DFT results

Task: estimate the ωB97M-V/C-PCM//B3LYP-D4 result for the aqueous cleavage of the Si-O bond of Si(OSi(OH)3)2(OH)-OSi(OH)3 (a cluster model of SiO2) by OH⁻ (microsolvated by 3 extra waters, 1 mol/L etchant, associative route) (remark: this method missed its lab check; the change with temperature is unreliable).
Answer: per-bond log10 TST rate (rate in s⁻¹) for 1 M etchant at T = 80 °C 3.5

Task: estimate the DFT-r2SCAN result for a Zn atom (bonded to 4 O; 3.60 Å from the defect) at interstitial H (charge +1; as a hydroxyl; nearest metals Zn at 2.5 Å, Zn at 2.5 Å, Zn at 2.5 Å, Zn at 2.9 Å and Ga at 2.9 Å) in non-crystalline Ga-Zn oxide of metal composition Ga:Zn = 1:2 (remark: not checked against measurements; a learned potential made the glass; without the cell's charged background, about 0.2 eV higher per unit of positive charge; with the core hole its sign may differ).
Answer: initial-state ΔBE(Zn 1s) vs. the Zn mean in the defect-free film 0.24 eV and ΔEB(Zn 1s, initial state) with respect to the same site in the defect-free cell -0.05 eV

Q: What does PBEsol ΔSCF on r2SCAN geometries give for an O atom (bonded to 5 Ti at 2.05 to 2.23 Å; 0.1 Å from the defect's centre; in the electrode's outer plane) at an N vacancy (in the electrode's outer plane) in a stack of TiN(001)/amorphous HfO2/TiN(001) with an excess of 5.2 O atoms nm⁻² (remark: atoms' shifts narrowly missed their lab check; one small model of the interface; the stack has a lower, rebuilt form; atoms move off their sites; the oxide's binding energies are probably too high)?
A: The XPS binding energy of O 1s with respect to the Fermi level, calibrated to a single experimental line is 530.89 eV.

Q: What does DD-r2SCAN give for the V_C-V_C associate in 4H-silicon carbide (most stable geometry for each charge state) (remark: not checked against measurements)?
A: The Ω_rel at q = 0 is -1.8 Å3, the strain derivative of the formation energy in charge state 0 under tensile biaxial strain in the (001) plane is 100 meV/%, the minimum ∂E_form/∂ε over orientations, uniaxial tension along [100] with lateral relaxation, charge state 0 is -99 meV/% and the rate of change of the formation energy with uniaxial-stress tensile strain along [100], q = 0, highest value over orientations is 188 meV/%.

Q: What does DFT-r2SCAN give for the In_Ga-H_i associate in monoclinic gallium oxide (charge +1, at a 6-fold site of Ga, C1 symmetry, local vibrational mode: the highest of 3, mainly a stretch of O-H) (remark: rough, as the stretch pulls hard on its neighbours)?
A: The H→D isotope shift of the defect's harmonic vibrational frequency is -847.4 1/cm, the harmonic isotopic frequency ratio ω_H/ωD (D substituted for the H atom of the defect) is 1.372 and the harmonic wavenumber shift Δν for ¹⁸O-for-¹⁶O substitution at one oxygen atom 1.00 Å from the defect's hydrogen is -10.5 1/cm.

Q: What does rev-vdW-DF2 give for the reaction MoCp(CO)2(NO)* → Mo(cyclo[CCHCHCHCH])(CO)2(NO)* + H* on Mo(110) precovered with 11.4 H per nm² (periodic surface cell of 1.75 square nanometres) (remark: this method missed its lab check on clean surfaces' barriers; an adsorbed state may be short-lived; the barrier may be too high, as the path starts above the reactants' lowest state)?
A: The energy barrier for the surface reaction from the adsorbed initial state is 1.86 eV.

Q: What does LAK give for tetragonal Pd-Cu compound PdCu4 in P4_2/m, #84 (r2SCAN-relaxed structure)?
A: The ballistic-limit conductance per cross-sectional area, current crossing the (001) plane is 0.844 ×10¹⁵ S/m², the ballistic-limit conductance per cross-sectional area, current crossing the (100) plane is 0.748 ×10¹⁵ S/m², the ballistic-limit conductance per cross-sectional area, current crossing the (110) plane is 0.752 ×10¹⁵ S/m², the ballistic-limit conductance per cross-sectional area, current crossing the (101) plane is 0.774 ×10¹⁵ S/m² and the ballistic-limit conductance per cross-sectional area, current crossing the (111) plane is 0.753 ×10¹⁵ S/m².

Task: estimate the RPBE//rev-vdW-DF2 result for an adlayer of RuCp on Al-terminated RuAl(100) (periodic surface cell of 1.61 square nanometres) (remark: not checked against measurements; a forced packing, past saturation).
Answer: E_f per adsorbate at 5.0 nm⁻² (average, referenced to Ru(s), CH4(g) and H2(g)) 7.34 eV

Q: What does r2SCAN-D4//ωB97X-D3(BJ) give for the gas-phase dissociative electron attachment e⁻ + NsBu2 → CH3CH2CH(CH3)N⁻ + CH3CHCH2CH3 (parent molecule: di-sec-butylaminyl radical) (remark: not checked against measurements)?
A: The reaction threshold energy from thermochemistry at 0 K is 2.53 eV.

Q: What does PBEsol on HSE06 geometries give for the point defect Co_i in c-silicon (charge +1, spin 1, about Td symmetry, nucleus: Si with 4 Si at 2.35 to 2.36 Å, 4.78 Å from the atom with the most spin, mean of 4 alike) (remark: the isotropic part lacks core polarization)?
A: The A_iso(²⁹Si) is 2.67 MHz and the axial spin-dipolar term b of the ²⁹Si A-tensor (A∥ = a_iso + 2b) is 0.00 MHz.

Q: What does r2SCAN+rVV10 give for a free-standing (001) film of 7 cation layers cut from polar orthorhombic (Pca21) HfO2 (polar axis c, bare, faces named by its polarization as cut) (remark: not checked against measurements; the film left that phase as it relaxed, and what it became depends on the search)?
A: The separation of cation layers 1 and 2 (layer 1 at the face with positive polarization charge) is 2.636 angstrom, the separation of cation layers 2 and 3 (layer 1 at the face with positive polarization charge) is 2.626 angstrom, the separation of cation layers 3 and 4 (layer 1 at the face with positive polarization charge) is 2.623 angstrom, the separation of cation layers 4 and 5 (layer 1 at the face with positive polarization charge) is 2.632 angstrom, the separation of cation layers 5 and 6 (layer 1 at the face with positive polarization charge) is 2.626 angstrom and the separation of cation layers 6 and 7 (layer 1 at the face with positive polarization charge) is 2.731 angstrom.

Q: What does PBEsol on r2SCAN+rVV10 geometries give for rock-salt MgO with 4 Be for Mg in 16 formula units (one quasi-random cell, (001) film at -2% biaxial strain, space group P1, pseudocubic axes a ≤ b) (remark: this method missed its lab check)?
A: The optical dielectric constant along the a axis is 3.15, the high-frequency relative permittivity ε∞ in the b direction is 3.16 and the high-frequency relative permittivity parallel to the c axis is 3.19.

Task: estimate the r2SCAN molecular dynamics result for a recoiling Si atom in SiGe in F-43m (bonded to 4 Ge, 144-atom cell at 0 K, kicked about 3° off [111], 3° from pointing at a bonded neighbour, on a line that passes 0.1 Å from the Ge atom 2.4 Å ahead).
Answer: greatest distance of the primary recoil atom from its original site for an initial kinetic energy of 6.91 eV 1.32 angstrom, greatest distance of the primary recoil atom from its original site for an initial kinetic energy of 8.29 eV 1.59 angstrom, greatest distance of the primary recoil atom from its original site for an initial kinetic energy of 9.95 eV 1.86 angstrom, greatest distance of the primary recoil atom from its original site for an initial kinetic energy of 11.9 eV 2.11 angstrom, greatest distance of the primary recoil atom from its original site for an initial kinetic energy of 14.3 eV 2.36 angstrom and greatest distance of the primary recoil atom from its original site for an initial kinetic energy of 15.7 eV 3.18 angstrom

Q: What does a mean-field microkinetic model on rev-vdW-DF2 (worse than guessing on published processes) give for the three-step TaCl5/Al(N(CH3)2)3/H2 thermal ALD process for Al3Ta on Al-terminated Al3Ta(110) (doses: 10 Pa for 2 s then 100 Pa for 10 s then 100 Pa for 10 s, with 5 s purges) (remark: this model missed its lab check; saturation is unsure, as dense layers rebuild the surface; no growth of Al3Ta, with solid TaC favoured; that may be false, as this functional puts deposition too far uphill; not yet steady)?
A: The net per-cycle Al growth at 100 °C is -0.048 atoms/nm² and the net per-cycle Ta growth at 100 °C is 0.024 atoms/nm².

Task: estimate the RPBE + transition-state theory with r2SCAN vibrations result for interstitial Al in Pd2Al3 in P-3m1 (remark: the same calculation in r2SCAN missed its lab check on diffusion in compounds).
Answer: log10 of the basal-plane defect diffusion coefficient in cm²/s at 300 °C -8.3

Q: What does DD-PBE0 on r2SCAN geometries give for an extra Rh atom in amorphous InGaZnO4 (charge +3, Fermi level at mid-gap, mean over cells' lowest sites) (remark: not checked against measurements; a learned potential made the glass)?
A: The incorporation energy relative to an isolated Rh atom is -5.96 eV.